First-principles data

With r2SCAN, we obtain for the (10-11) surface of HfTa2Nb2 in R-3m (11.7 Å film) a mean distance to the nearest neighbour of 2.695 Å, a distance between the film's outermost nuclei of 10.62 Å and a shortest distance between two atoms of 2.567 Å.
With PBEsol, we obtain for the (001) surface of Ti5MnIr6 in P2/m (13.2 Å film) (remark: not the ground state) a mean distance to the nearest neighbour of 2.584 Å, a distance between the film's outermost nuclei of 11.21 Å and a shortest distance between two atoms of 2.503 Å.
Calculations on the (100) surface of monoclinic InGeTe3 in P21/m (11.1 Å slab) with PBEsol yield a mean distance to the nearest neighbour of 2.749 Å, a distance between the film's outermost nuclei of 9.820 Å and a shortest distance between two atoms of 2.655 Å.
With HSE06, we obtain for the (100) surface of orthorhombic BeHgS2 in Pna21 (9.6 Å slab) a mean distance to the nearest neighbour of 2.158 Å, a distance between the film's outermost nuclei of 8.078 Å and a shortest distance between two atoms of 1.986 Å.
Calculations on the (100) surface of tetragonal PdFeOTe in P4/nmm (7.7 Å slab) with PBEsol yield a mean distance to the nearest neighbour of 2.198 Å, a distance between the film's outermost nuclei of 6.994 Å and a shortest distance between two atoms of 1.925 Å.
Calculations on a film with its surfaces parallel to the (100) planes of CaMgPd (around 14 angstroms thick, outermost magnesium swapped out for indium) with PBEsol yield a mean distance to the nearest neighbour of 2.800 Å, a height between the outermost atoms of 13.79 Å and a distance from a replaced site to the nearest atom of the rest of the film of 2.641 Å.
With PBEsol, we obtain for the (110) surface of BaIn3Bi2 in C2/m (10.6 Å film) a mean distance to the nearest neighbour of 3.082 Å, a distance between the film's outermost nuclei of 9.916 Å and a shortest distance between two atoms of 2.895 Å.
Calculations on the (110) surface of tetragonal Ir2AuZn3 in P4/mmm (4.4 Å slab) with r2SCAN yield a mean distance to the nearest neighbour of 2.605 Å, a distance between the film's outermost nuclei of 2.809 Å and a shortest distance between two atoms of 2.578 Å.
Calculations on the (100) surface of tetragonal Ta5Mo4 in I4/mmm (19.3 Å slab) with r2SCAN yield a mean distance to the nearest neighbour of 2.718 Å, a distance between the film's outermost nuclei of 17.86 Å and a shortest distance between two atoms of 2.564 Å.
With r2SCAN, we obtain for the (100) surface of tetragonal Ni6SnTe2 in I4mm (3.7 Å slab) a mean distance to the nearest neighbour of 2.423 Å, a distance between the film's outermost nuclei of 3.284 Å and a shortest distance between two atoms of 2.299 Å.
With r2SCAN, we obtain for the (110) surface of tetragonal Ca5AuZn4 in P4/mmm (10.2 Å slab) a mean distance to the nearest neighbour of 3.003 Å, a distance between the film's outermost nuclei of 8.100 Å and a shortest distance between two atoms of 2.962 Å.
Calculations on the (11-20) surface of rhombohedral AgCuF6 in R-3 (7.9 Å slab) with PBEsol yield a mean distance to the nearest neighbour of 1.829 Å, a distance between the film's outermost nuclei of 7.948 Å and a shortest distance between two atoms of 1.723 Å.